{"formula": "Li4H2O2BrCl", "sg": "Pm, no. 6", "xc": "SevenNet-l3i5 (machine-learned potential)", "mean atomic volume [Å3/atom]": 12.9}
{"formula": "PdPt5Cu2", "sg": "I4/mmm, no. 139", "xc": "r²SCAN+SOC", "heat of formation [eV/atom]": -0.08}
{"formula": "CsZn2BO3Cl2", "sg": "R32, no. 155", "case": "-1.5% biaxial strain in the (0001) plane", "xc": "hybrid DFT (HSE06)", "a-axis length [Å]": 4.924, "unit-cell parameter c [Å]": 29.74, "density ρ [g/cm3]": 3.138, "average nearest-neighbor distance ⟨dNN⟩ [Å]": 1.927, "minimum distance from Cs to its nearest neighbors [Å]": 3.435, "longest Cs–neighbour distance in the first coordination sphere [Å]": 3.435}
{"formula": "Ga5AlP3As3", "sg": "P3m1, no. 156", "xc": "DFT-PBEsol", "heat of formation [eV/atom]": -0.38}